| Compound | Case | Method | Remark | Result |
|---|---|---|---|---|
| clean NiSi(010) (Pnma setting, b the shortest axis) | surface Ni atom (bonded to 4 Si, and to C and Zn of the adsorbate; 0.2 Å above the adsorbate-free surface's top heavy atom) beside reacted ZnEt2 (split into C2H5Zn (on Ni and Si) and C2H5 (on Si)), adsorbate coverage of 0.44 per nm² | RPBE ΔSCF on r²SCAN+rVV10 geometries | its lab check passed, but had no case like this; the thin slab distorts; the surface is metastable, as it has a lower form; its calibration, in a metal, may not carry over; other products may be lower | core-level Ni 2p3/2 binding energy (from the Fermi level, calibrated to one measured line) 852.89 eV |
| bare NiAl(110) | surface Ni atom (bonded to 6 Al and 4 Ni, and to O of the adsorbate; 0.1 Å below the adsorbate-free surface's top heavy atom) beside adsorbed atomic O, coverage 1.08 per nm² | RPBE ΔSCF on r²SCAN+rVV10 geometries | its lab check passed, but had no case like this | core-level Ni 2p3/2 binding energy (from the Fermi level, calibrated to one measured line) 852.44 eV; core-level Ni 2p3/2 binding-energy shift (relative to the substrate's own line) -0.43 eV |